Computed values

HfZrO4 (space group P-4m2) was studied in vdW-DF-cx, where its mean electron effective mass equals 0.82 electron masses.
Within GFN1-xTB (tight binding), GeSi7C8 (space group P3m1) (-0.75% uniaxial strain along [0001]) is found to have a mean electron effective mass of 0.55 electron masses.